formula & space group & system & method & remark & result \\
\hline
Mg₃SSeTe(11-20) surface & P3m1 & 8.6-Å-thick slab & PET-OMAD-S+D3(BJ) (machine-learned potential) & - & surface energy 0.6 J/m² \\
ordered MoS$_{1.5}$Te$_{0.5}$ & P3m1 & neutral sulfur interstitial, 24-atom cell, from the pure elements & SevenNet-l3i5+D3(BJ) (machine-learned potential) & - & formation energy 0.7 eV \\
ordered Mg$_{0.25}$Cd$_{0.25}$Zn$_{0.5}$O & P3m1 & neutral oxygen vacancy (next to 1 Mg and 3 Zn), 32-atom cell, from the pure elements & PBEsol+D3(BJ) & doubtful: it includes the strain energy of another functional's geometry & formation energy 5.0 eV \\
La$_{2}$Ni$_{2}$In & P4/mbm & (100) facet, 11.3 Å film & LDA & - & density of states within about 0.2 eV of the Fermi level 0.787 states/eV per atom \\
HfTa$_{3}$Se$_{3}$O$_{5}$ & Pmm2 & - & r²SCAN & - & density of states within about 0.4 eV of the Fermi level 0.344 states/eV per atom \\
NaLaOSe & R3m & (11$\bar{2}$0) facet, 4.0 Å film & PBE+D3 & - & ionization potential 4.5 eV \\
cubic SrHfO$_{3}$ & Pm$\bar{3}$m & - & GGA-PBE & - & volume 14 Å³ per atom \\
4H-SiC & P6$_{3}$mc & (10$\bar{1}$0) facet, 8.0 Å film, hydrogen-capped & GGA-PBEsol & - & ionization potential 5.0 eV \\
MoPBr & P6$_{3}$mc & ultrathin sheet, 4 layers & PBE+D3(BJ) & - & theoretical band gap 0.0 eV \\
YSc4N5 & I4/m & (110) surface, 10.2 Å film & GGA-PBEsol & - & ionization potential 3.9 eV \\
Ga$_{2}$AlN$_{3}$ & Imm2 & (010) facet, 14.3 Å film & GGA-PBE & - & electron affinity 3.9 eV \\
ZnTiTe₄(1 0 0) surface & P2/m & 17.7-Å-thick slab & GGA-PBEsol & - & surface energy 0.1 J/m² \\
ThRhSi$_{3}$ & I4mm & (100) facet, 4.2 Å film & PET-MAD-S 1.6 (machine-learned potential) & - & surface energy 1.3 J/m² \\
ordered Ta$_{0.5}$Nb$_{0.5}$As$_{0.5}$P$_{0.5}$ & Imm2 & (010) facet, 5.1 Å film & r²SCAN & - & mean distance to the nearest neighbour 2.506 Å; distance between the film's outermost nuclei 3.338 Å; shortest distance between two atoms 2.448 Å \\
Fe$_{2}$CoPd & P4/mmm & - & GGA-PBEsol & - & density of states within about 0.2 eV of the Fermi level 0.754 states/eV per atom; mean Fermi velocity 3.306 10⁵ m/s; spin polarisation near the Fermi level -60.93 %; shear modulus (Hill average) 83.35 GPa; Young's modulus (Hill average) 219.9 GPa; elastic constant C11 317.8 GPa \\
Na₂H₆SeSO₁₀ & #1 & neutral point defect V(Na) (site 1 of 2), 40-atom host supercell & LDA & - & net spin moment of the cell 1 μB; largest spin moment on one atom 0.215 μB \\
D023 ZrAl$_{3}$ & I4/mmm & (100) facet, 4.0 Å film & GGA-PBEsol & - & surface energy 1.9 J/m² \\
ordered Hf$_{1.5}$Zr$_{0.5}$Ga & Fmm2 & - & LDA & doubtful: it includes the strain energy of another functional's geometry & formation energy -0.4 eV per atom \\
InGaAlN$_{3}$ & P3m1 & - & PET-OMAD-S (machine-learned potential) & - & formation energy -0.6 eV per atom \\
CoNiSi4 & C2/m & (001) surface, 19.2 Å film & SevenNet-0 (machine-learned potential) & - & surface energy 1.2 J/m² \\
GeSb$_{2}$Se$_{2}$Te$_{2}$ & - & ultrathin sheet & GGA-PBE & doubtful & electron affinity 5.2 eV \\
ScCuSi & P31m & substitutional hafnium on the scandium site, 1 in 9 & SevenNet-l3i5 (machine-learned potential) & - & substitution energy 0.2 eV \\
YAgIn & I4mm & - & GGA-PBE & - & volume 24 Å³ per atom \\
CaCo2As2 & I4/mmm & (101) surface, 7.5 Å film & LDA & - & density of states within about 0.2 eV of the Fermi level 0.643 states/eV per atom; largest spin moment on one atom 0.000 μB \\
As2Se3 & C2/m & sheet, 2 layers & PBEsol+D3 & - & ionization potential 5.1 eV \\
ZnInAlO$_{4}$ & R3m & (11$\bar{2}$0) facet, 8.2 Å film & HSE06 & - & theoretical smallest direct gap 3.180 eV \\
AuInSn & I4mm & (110) facet, 7.0 Å film & GGA-PBE & - & mean distance to the nearest neighbour 2.902 Å; distance between the film's outermost nuclei 5.320 Å; shortest distance between two atoms 2.861 Å \\
Cd5ZnSSe5 & P3m1 & neutral Cd vacancy (site 3 of 5), 36-atom cell & GGA-PBE & doubtful: the moment doesn't fit the electron count, so bands are partly filled on this k-mesh & net spin moment of the cell 0.641 μB; largest spin moment on one atom 0.076 μB \\
SnGe$_{2}$N$_{4}$ & P2$_{1}$/m & neutral tin vacancy, 28-atom cell, from the pure elements & SevenNet-l3i5 (machine-learned potential) & - & formation energy 8.0 eV \\
ordered ZnSn$_{0.5}$Si$_{0.5}$O$_{3}$ & R$\bar{3}$ & - & MACE-MPA-0 (machine-learned potential) & - & shear modulus (Hill average) 33.85 GPa; Young's modulus (Hill average) 94.78 GPa; elastic constant C11 285.6 GPa; elastic constant C12 148.7 GPa; elastic constant C13 86.24 GPa; elastic constant C33 234.2 GPa \\
B2 ScAl & Pm-3m & Au substituting for Al, 1 in 16 & SevenNet-0 (machine-learned potential) & - & substitution energy -0.7 eV \\
beta-brass (CuZn) & - & (110) facet, 10.5 Å film & revPBE+D3(BJ) & - & work function 4.5 eV \\